Calculated properties

hybrid DFT (HSE06) run on Li2TiBr6 (P-31m, #162) finished: computed E_g (direct) = 2.27 eV